crystal, case, functional, remark, result
near-interface Si DB (three O back bonds) in nitrided SiO2 on Si(110), at a depth of 6.1 Å in amorphous SiO2 from interface 1, hybrid DFT (HSE06), one site in one model, "net spin magnetic moment in charge state 0 1 μB; shortest interatomic distance from the Si atom to a bonded neighbour, O, charge state 0 1.62 Å; q_IAO(Si), charge state 0 1.38 e; max. Hirshfeld spin per atom (Si, q = 0) 0.68 μB"
N on Se's site beside N on Se's site in the same plane in free-standing monolayer 2H-WSe2, -, hybrid DFT (HSE06), "such sites, shapes and spins missed their lab check", net spin magnetic moment (q = 0) 0.0 μB; net spin magnetic moment (q = -1) 1 μB; net spin magnetic moment (q = -2) 0.0 μB
oxygen vacancy (V_O) close to the interface between amorphous HfO2 and amorphous InGa3Zn2O8, "site in the amorphous InGa3Zn2O8 film, 6.3 Å off interface 2, bonds to 3 gallium and 1 zinc", hybrid DFT (HSE06), one site in one model, "net spin magnetic moment in charge state 0 0.00 μB; shortest distance between neighbouring atoms across the vacancy, Ga-Zn, charge state 0 2.61 Å"
interstitial carbon near the interfaces of SiO2 on the polar basal faces of 4H-SiC, "2.1 Å into the amorphous SiO2 from interface 1, the Si face, (0001), of 4H-SiC against SiO2, bonded to 1 O at charge +2, bonded to 1 H + 1 O + 1 Si at charge -1", hybrid DFT (HSE06), one site in one model; the defect moves or rebonds away from this site, "net spin magnetic moment in charge state 0 0.00 μB; shortest interatomic distance from the C atom to a bonded neighbour, H, charge state 0 1.092 Å; q_IAO(C), charge state 0 -0.02 e"
substitutional W on an Ga site with added F near the amorphous Al2O3/amorphous InGaZnO4 interface, at a depth of 0.5 Å in amorphous InGaZnO4 from interface 1, hybrid DFT (HSE06), one site in one model, net spin magnetic moment in charge state +2 0.00 μB
Ge on Si's site with added H near the interface of amorphous SiO2 on amorphous InGaZnO4 (model 2), at a depth of 2.5 Å in amorphous SiO2 from interface 1, hybrid DFT (HSE06), one site in one model, net spin magnetic moment in charge state +1 0.00 μB
Ge dangling bond (backed by two O and one Ge) with added H near the interface of GeO2 on Ge(001) (model 2), at a depth of 1.2 Å in amorphous GeO2 from interface 1, hybrid DFT (HSE06), one site in one model, net spin magnetic moment in charge state 0 0.00 μB
N dangling bond (backed by three Ga) with O in place of the N near the interface of SiO2 on the polar faces of Al0.25Ga0.75N, "depth 1.1 Å in the Al0.25Ga0.75N, N-polar (000-1) face against SiO2, interface 2", hybrid DFT (HSE06), one site in one model, "net spin magnetic moment in charge state 0 0.00 μB; shortest interatomic distance from the O atom to a bonded neighbour, Ga, charge state 0 1.875 Å; q_IAO(O), charge state 0 -0.74 e"
single H atom adsorbed on free-standing pentagonal PdS2 monolayer, -, hybrid DFT (HSE06), "such sites, shapes and spins missed their lab check", "net spin magnetic moment (q = +1) 0.0 μB; minimum H–S distance for defect charge +1 1.35 Å; perpendicular height of the H atom above the sheet's outermost atomic plane for q = +1 1.05 Å; Bader (QTAIM) charge of the H atom, q = +1 0.07 e; net spin magnetic moment (q = 0) 1 μB; minimum H–S distance for defect charge 0 1.35 Å"
an O vacancy with added N near the interface of amorphous Al2O3 on amorphous In3GaZn2O8, 0.4 Å into the amorphous In3GaZn2O8 from interface 1, hybrid DFT (HSE06), one site in one model; the passivant doesn't stay bonded at the defect, "net spin magnetic moment in charge state +2 3 μB; q_IAO(N), charge state +2 -0.02 e; max. Hirshfeld spin per atom (N, q = +2) 2.53 μB"
C_S in free-standing monolayer 1T-PtS2, -, hybrid DFT (HSE06), "such sites, shapes and spins missed their lab check", "net spin magnetic moment (q = +1) 1 μB; minimum C–Pt distance for defect charge +1 1.96 Å; Bader (QTAIM) charge of the C atom, q = +1 -0.20 e; net spin magnetic moment (q = 0) 0.0 μB; minimum C–Pt distance for defect charge 0 2.01 Å; Bader (QTAIM) charge of the C atom, q = 0 -0.23 e"
oxygen vacancy (V_O) close to the interface between amorphous HfO2 and amorphous In3GaZn2O8, "z = 5.5 Å into a-HfO2 (z = 0 at interface 2), bonding neighbors: 3 Hf", hybrid DFT (HSE06), one site in one model, "net spin magnetic moment in charge state +2 0.00 μB; shortest Hf···Hf separation across the vacancy, charge state +2 3.54 Å"
Be on Sn's site in free-standing monolayer 1T-SnS2, -, hybrid DFT (HSE06), "such sites, shapes and spins missed their lab check", "net spin magnetic moment (q = 0) 0.0 μB; minimum Be–S distance for defect charge 0 2.07 Å; Bader (QTAIM) charge of the Be atom, q = 0 1.65 e; net spin magnetic moment (q = -1) 1 μB; minimum Be–S distance for defect charge -1 2.12 Å; Bader (QTAIM) charge of the Be atom, q = -1 1.66 e"
"V_O with 2 N substituting for 2 adjacent O, near the amorphous Al2O3/amorphous InGaZn4O7 interface", at a depth of 0.1 Å in amorphous Al2O3 from interface 1, hybrid DFT (HSE06), one site in one model; the defect moves or rebonds away from this site, net spin magnetic moment in charge state +4 0.00 μB
an As vacancy near the interface of Al2O3 on cation-terminated In0.5Ga0.5As(001), "7.9 Å into the In0.5Ga0.5As from interface 2, the lower cation-terminated (001) face of In0.5Ga0.5As against Al2O3, at a site bonded to 2 Ga + 2 In", hybrid DFT (HSE06), one site in one model, "net spin magnetic moment in charge state 0 1 μB; shortest In···In separation across the vacancy, charge state 0 3.05 Å; max. Hirshfeld spin per atom (Ga, q = 0) 0.30 μB"
interstitial H in the Si4O5N2/Si(001) interface region, "bonded to 1 Si (charge +1) or 1 Si (charge -1), 1.3 Å into Si from interface 1", hybrid DFT (HSE06), one site in one model; its depth differs with its charge, "net spin magnetic moment in charge state +1 0.00 μB; shortest interatomic distance from the H atom to a bonded neighbour, Si, charge state +1 1.478 Å; q_IAO(H), charge state +1 -0.12 e"
O monovacancy next to 2 Al substituted for 2 Hf near the interface of amorphous In2O3 capped with amorphous HfO2, at a depth of 1.0 Å in amorphous HfO2 from interface 1, hybrid DFT (HSE06), one site in one model, net spin magnetic moment in charge state +2 0.00 μB
Si_Se in free-standing monolayer 1T-PtSe2, -, hybrid DFT (HSE06), "such sites, shapes and spins missed their lab check", "net spin magnetic moment (q = -1) 1 μB; minimum Si–Pt distance for defect charge -1 2.35 Å; Bader (QTAIM) charge of the Si atom, q = -1 1.48 e"
vacancy of W in free-standing monolayer WS2 (2H) under 2% biaxial compression, -, hybrid DFT (HSE06), "such sites, shapes and spins missed their lab check", net spin magnetic moment (q = +1) 1 μB; net spin magnetic moment (q = 0) 0.0 μB; net spin magnetic moment (q = -1) 1 μB
O interstitial near the amorphous HfO2/amorphous InGaZn4O7 interface, "3.3 Å into the amorphous InGaZn4O7 from interface 1, bonded to 1 O + 2 Zn at charge 0, bonded to 1 Hf + 3 Zn at charge -2", hybrid DFT (HSE06), one site in one model; the defect moves or rebonds away from this site; its depth differs with its charge, "net spin magnetic moment in charge state -1 1 μB; shortest interatomic distance from the O atom to a bonded neighbour, Zn, charge state -1 1.897 Å; q_IAO(O), charge state -1 -1.28 e; max. Hirshfeld spin per atom (O, q = -1) 0.66 μB"
single In atom adsorbed on a suspended 2H-MoSe2 monolayer, -, hybrid DFT (HSE06), "may be a broken-symmetry spin state; such sites, shapes and spins missed their lab check", net spin magnetic moment (q = -1) 0.0 μB
Ga dangling bond (backed by three As) with added H near the interface of HfO2 on GaAs(110), "depth 0.9 Å in GaAs, interface 2 = lower (110) GaAs face meeting HfO2", hybrid DFT (HSE06), one site in one model, net spin magnetic moment in charge state 0 0.00 μB
freestanding BiOCl monolayer with one Cl vacancy, -, hybrid DFT (HSE06), "such sites, shapes and spins missed their lab check", net spin magnetic moment (q = +1) 0.0 μB; net spin magnetic moment (q = 0) 1 μB; net spin magnetic moment (q = -1) 0.0 μB; net spin magnetic moment (q = -2) 1 μB
V_O near the a-HfO2/1L-WS2 interface, "z = 3.2 Å into a-HfO2 (z = 0 at interface 1), bonding neighbors: 3 Hf", HSE06+D3(BJ), one site in one model, "net spin magnetic moment in charge state +1 1 μB; shortest Hf···Hf separation across the vacancy, charge state +1 3.31 Å; max. Hirshfeld spin per atom (Hf, q = +1) 0.35 μB"
oxygen-vacancy–hydrogen complex near the interface of an amorphous Al2O3 film on amorphous InGa3Zn2O8, at a depth of 2.0 Å in amorphous Al2O3 from interface 1, hybrid DFT (HSE06), one site in one model; the passivant doesn't stay bonded at the defect, "net spin magnetic moment in charge state +3 0.00 μB; shortest interatomic distance from the H atom to a bonded neighbour, O, charge state +3 0.964 Å; q_IAO(H), charge state +3 0.40 e"
freestanding monolayer 2H-MoS2 with CH2 at the S site, -, hybrid DFT (HSE06), "such sites, shapes and spins missed their lab check", net spin magnetic moment (q = 0) 0.0 μB; net spin magnetic moment (q = -1) 1 μB
interstitial Cu in 42% H a-SiC:H, "defect charge 0, energetically preferred site of each cell, arithmetic mean over cells", DFT (r2SCAN), the glass is a bond-switching model, total spin moment of the cell 1 μB
O vacancy near the interface of the (001) face of monoclinic ZrO2 on amorphous SiO2, "site in the amorphous SiO2 film, 0.6 Å off interface 1, bonds to 1 silicon and 1 zirconium", hybrid DFT (HSE06), one site in one model, "net spin magnetic moment in charge state +2 0.00 μB; shortest distance between neighbouring atoms across the vacancy, Si-Zr, charge state +2 4.34 Å"
regular Si atom (as a self-trapping site) near the interface of monoclinic HfO2(001) on amorphous SiO2, "z = 0.6 Å into a-SiO2 (z = 0 at interface 1), bonding neighbors: 4 O", hybrid DFT (HSE06), one site in one model; the carrier is trapped on other atoms nearby, "net spin magnetic moment in charge state +1 1 μB; max. Hirshfeld spin per atom (O, q = +1) 0.52 μB"
"one He atom on free-standing monolayer 1H-WS2 with two S vacancies, one in each face and as close as they can be", in its physisorption well, r2SCAN+rVV10, -, M_tot (spin) 0.00 μB
near-interface O dangling bond back-bonded to two Hf for amorphous HfO2 on monolayer MoS2, at a depth of 1.2 Å in amorphous HfO2 from interface 1, HSE06+D3(BJ), one site in one model, "net spin magnetic moment in charge state -1 0.00 μB; shortest interatomic distance from the O atom to a bonded neighbour, Hf, charge state -1 1.941 Å; q_IAO(O), charge state -1 -0.76 e"
O interstitial near the amorphous HfO2/amorphous InGaZnO4 interface, "distance to interface 1 = 3.9 Å, in a-HfO2, local coordination 3 Hf + 1 O at q = +2, 3 Hf at q = -2", hybrid DFT (HSE06), one site in one model, "net spin magnetic moment in charge state 0 0.00 μB; distance from the O atom to its nearest bonded neighbour, O, charge state 0 1.443 Å; q_IAO(O), charge state 0 -0.44 e"